r2SCAN meta-GGA predicts that BaCrSe2F in P21/m (at 300 K) has a lattice thermal conductivity within one 100 nm grain (a) of 1.4 W/(m K), a lattice thermal conductivity within one 100 nm grain (b) of 3.1 W/(m K) and a lattice thermal conductivity within one 100 nm grain (c) of 1.0 W/(m K).
r2SCAN meta-GGA gives Ba3CaSi2 in Ibam (at 300 K) a lattice thermal conductivity within one 100 nm grain (a) of 0.67 W/(m K), a lattice thermal conductivity within one 100 nm grain (b) of 0.73 W/(m K) and a lattice thermal conductivity within one 100 nm grain (c) of 1.3 W/(m K).
r2SCAN meta-GGA predicts that BaPtV2O8 in P-3, No. 147 (at 300 K) has a lattice thermal conductivity within one 100 nm grain (a) of 2.0 W/(m K), a lattice thermal conductivity within one 100 nm grain (b) of 2.0 W/(m K) and a lattice thermal conductivity within one 100 nm grain (c) of 1.6 W/(m K).
r2SCAN meta-GGA predicts that CoSi3P3 in P21 (at 600 K) has a lattice thermal conductivity within one 100 nm grain (a) of 8.5 W/(m K), a lattice thermal conductivity within one 100 nm grain (b) of 8.7 W/(m K) and a lattice thermal conductivity within one 100 nm grain (c) of 7.3 W/(m K).
r2SCAN meta-GGA gives Ba2Ag(BO3)2 in C2/m, No. 12 (at 300 K) a lattice thermal conductivity within one 100 nm grain (a) of 1.4 W/(m K), a lattice thermal conductivity within one 100 nm grain (b) of 3.3 W/(m K) and a lattice thermal conductivity within one 100 nm grain (c) of 2.1 W/(m K).
r2SCAN meta-GGA gives SrCaTi2Ge2O10 in P21 (at 600 K) a lattice thermal conductivity within one 100 nm grain (a) of 2.1 W/(m K), a lattice thermal conductivity within one 100 nm grain (b) of 1.9 W/(m K) and a lattice thermal conductivity within one 100 nm grain (c) of 2.1 W/(m K).
r2SCAN+U predicts that LaMoO4 in Cmcm, No. 63 (at 600 K) has a lattice thermal conductivity within one 100 nm grain (a) of 3.8 W/(m K), a lattice thermal conductivity within one 100 nm grain (b) of 1.3 W/(m K) and a lattice thermal conductivity within one 100 nm grain (c) of 1.8 W/(m K).
r2SCAN meta-GGA gives Cu4O(PO4)2 in Pnma, No. 62 (at 300 K) a lattice thermal conductivity within one 100 nm grain (a) of 1.6 W/(m K), a lattice thermal conductivity within one 100 nm grain (b) of 1.1 W/(m K) and a lattice thermal conductivity within one 100 nm grain (c) of 0.77 W/(m K).
r2SCAN meta-GGA gives Eu(SeO3)Cl in Pnma, No. 62 (at 300 K) a lattice thermal conductivity within one 100 nm grain (a) of 0.58 W/(m K), a lattice thermal conductivity within one 100 nm grain (b) of 1.5 W/(m K) and a lattice thermal conductivity within one 100 nm grain (c) of 1.1 W/(m K).
r2SCAN meta-GGA predicts that Sr4OF6 in P4_2/nmc, No. 137 (at 300 K) has a lattice thermal conductivity within one 100 nm grain (a) of 3.5 W/(m K), a lattice thermal conductivity within one 100 nm grain (b) of 3.5 W/(m K) and a lattice thermal conductivity within one 100 nm grain (c) of 3.4 W/(m K).
r2SCAN+rVV10 predicts that Rb3TaS4 in Pnma, No. 62 (at 300 K) has a lattice thermal conductivity within one 100 nm grain (a) of 0.31 W/(m K), a lattice thermal conductivity within one 100 nm grain (b) of 0.34 W/(m K) and a lattice thermal conductivity within one 100 nm grain (c) of 0.27 W/(m K).
r2SCAN+U gives Bi2MnRuO8 in Cmmm, No. 65 (at 600 K) (remark: metallic, and in good metals electrons carry most of the heat; the lattice part leaves out scattering by electrons, so may be too high) a lattice thermal conductivity within one 100 nm grain (a) of 3.3 W/(m K), a lattice thermal conductivity within one 100 nm grain (b) of 2.7 W/(m K) and a lattice thermal conductivity within one 100 nm grain (c) of 3.6 W/(m K).
r2SCAN meta-GGA predicts that Ca3(BO3)As in P63/mmc (at 300 K) has a lattice thermal conductivity within one 100 nm grain (a) of 2.6 W/(m K), a lattice thermal conductivity within one 100 nm grain (b) of 2.6 W/(m K) and a lattice thermal conductivity within one 100 nm grain (c) of 2.2 W/(m K).
r2SCAN meta-GGA gives Ba3Mn2S7 in I4/mmm, No. 139 (at 300 K) (remark: metallic, and in good metals electrons carry most of the heat; the lattice part leaves out scattering by electrons, so may be too high) a lattice thermal conductivity within one 100 nm grain (a) of 1.1 W/(m K), a lattice thermal conductivity within one 100 nm grain (b) of 1.1 W/(m K) and a lattice thermal conductivity within one 100 nm grain (c) of 0.48 W/(m K).
r2SCAN meta-GGA gives Cu2GaAlS4 in I-42m (at 300 K) a lattice thermal conductivity within one 100 nm grain (a) of 4.0 W/(m K), a lattice thermal conductivity within one 100 nm grain (b) of 4.0 W/(m K) and a lattice thermal conductivity within one 100 nm grain (c) of 2.7 W/(m K).
r2SCAN+U gives FeB2O4 in P-1, No. 2 (at 300 K) a lattice thermal conductivity within one 100 nm grain (a) of 13 W/(m K), a lattice thermal conductivity within one 100 nm grain (b) of 7.3 W/(m K) and a lattice thermal conductivity within one 100 nm grain (c) of 7.1 W/(m K).
r2SCAN meta-GGA gives AsPO5 in P2_12_12_1, No. 19 (at 600 K) a lattice thermal conductivity within one 100 nm grain (a) of 5.7 W/(m K), a lattice thermal conductivity within one 100 nm grain (b) of 2.2 W/(m K) and a lattice thermal conductivity within one 100 nm grain (c) of 2.8 W/(m K).
r2SCAN meta-GGA predicts that AlNbO4 in Pbcn, No. 60 (at 300 K) has a lattice thermal conductivity within one 100 nm grain (a) of 5.9 W/(m K), a lattice thermal conductivity within one 100 nm grain (b) of 3.1 W/(m K) and a lattice thermal conductivity within one 100 nm grain (c) of 6.0 W/(m K).
r2SCAN+U gives Ga4Cr2O9 in P-3c1, No. 165 (at 600 K) a lattice thermal conductivity within one 100 nm grain (a) of 4.6 W/(m K), a lattice thermal conductivity within one 100 nm grain (b) of 4.6 W/(m K) and a lattice thermal conductivity within one 100 nm grain (c) of 4.3 W/(m K).
r2SCAN+U predicts that FeAl2TeO8 in Cmmm, No. 65 (at 300 K) has a lattice thermal conductivity within one 100 nm grain (a) of 21 W/(m K), a lattice thermal conductivity within one 100 nm grain (b) of 12 W/(m K) and a lattice thermal conductivity within one 100 nm grain (c) of 28 W/(m K).
r2SCAN meta-GGA gives delta′-SrSiO3 in P2_1/c, No. 14 (at 600 K) a lattice thermal conductivity within one 100 nm grain (a) of 1.4 W/(m K), a lattice thermal conductivity within one 100 nm grain (b) of 1.2 W/(m K) and a lattice thermal conductivity within one 100 nm grain (c) of 1.3 W/(m K).
r2SCAN+U gives Sr3PbNiO6 in R-3c, No. 167 (at 600 K) a lattice thermal conductivity within one 100 nm grain (a) of 1.7 W/(m K), a lattice thermal conductivity within one 100 nm grain (b) of 1.7 W/(m K) and a lattice thermal conductivity within one 100 nm grain (c) of 2.5 W/(m K).
r2SCAN meta-GGA gives ScAlWO6 in P-31c (at 300 K) a lattice thermal conductivity within one 100 nm grain (a) of 4.5 W/(m K), a lattice thermal conductivity within one 100 nm grain (b) of 4.5 W/(m K) and a lattice thermal conductivity within one 100 nm grain (c) of 4.2 W/(m K).
r2SCAN+rVV10 gives AgGaTe2 in P-4m2, No. 115 (at 300 K) a lattice thermal conductivity within one 100 nm grain (a) of 1.9 W/(m K), a lattice thermal conductivity within one 100 nm grain (b) of 1.9 W/(m K) and a lattice thermal conductivity within one 100 nm grain (c) of 1.0 W/(m K).
r2SCAN meta-GGA gives NaY3SiS7 in P6_3, No. 173 (at 600 K) a lattice thermal conductivity within one 100 nm grain (a) of 0.95 W/(m K), a lattice thermal conductivity within one 100 nm grain (b) of 0.95 W/(m K) and a lattice thermal conductivity within one 100 nm grain (c) of 1.2 W/(m K).
r2SCAN+rVV10 gives LiBa2GaS4 in P2_1/m, No. 11 (at 300 K) a lattice thermal conductivity within one 100 nm grain (a) of 0.73 W/(m K), a lattice thermal conductivity within one 100 nm grain (b) of 0.83 W/(m K) and a lattice thermal conductivity within one 100 nm grain (c) of 0.95 W/(m K).
r2SCAN meta-GGA gives SrVTeO6 in P312, No. 149 (at 600 K) a lattice thermal conductivity within one 100 nm grain (a) of 2.0 W/(m K), a lattice thermal conductivity within one 100 nm grain (b) of 2.0 W/(m K) and a lattice thermal conductivity within one 100 nm grain (c) of 1.2 W/(m K).
r2SCAN meta-GGA gives Ca3Ga2N4 in C2/c, No. 15 (at 300 K) a lattice thermal conductivity within one 100 nm grain (a) of 3.2 W/(m K), a lattice thermal conductivity within one 100 nm grain (b) of 3.1 W/(m K) and a lattice thermal conductivity within one 100 nm grain (c) of 3.8 W/(m K).
r2SCAN meta-GGA predicts that K2Mn3S4 in P2/c (at 300 K) has a lattice thermal conductivity within one 100 nm grain (a) of 0.77 W/(m K), a lattice thermal conductivity within one 100 nm grain (b) of 1.2 W/(m K) and a lattice thermal conductivity within one 100 nm grain (c) of 1.2 W/(m K).
r2SCAN+rVV10 predicts that GaSe2 in P-1 (at 600 K) has a lattice thermal conductivity within one 100 nm grain (a) of 2.6 W/(m K), a lattice thermal conductivity within one 100 nm grain (b) of 0.39 W/(m K) and a lattice thermal conductivity within one 100 nm grain (c) of 1.6 W/(m K).
r2SCAN+rVV10 gives BaLaAgS3 in Pnma, No. 62 (at 600 K) a lattice thermal conductivity within one 100 nm grain (a) of 0.62 W/(m K), a lattice thermal conductivity within one 100 nm grain (b) of 1.1 W/(m K) and a lattice thermal conductivity within one 100 nm grain (c) of 0.53 W/(m K).
r2SCAN meta-GGA gives BiMgIO6 in P312 (at 300 K) a lattice thermal conductivity within one 100 nm grain (a) of 3.6 W/(m K), a lattice thermal conductivity within one 100 nm grain (b) of 3.6 W/(m K) and a lattice thermal conductivity within one 100 nm grain (c) of 3.5 W/(m K).